DFT results

TiV2S4 [C2/m] by r²SCAN+SOC => orbital moments (spins along [0.03 0 1], V) -0.025 μB
Sc3Ni2Au [P4/mmm] by r²SCAN => field gradient Vzz (Au) -7.18 ×10²¹ V/m², field gradient's asymmetry (Au) 0.00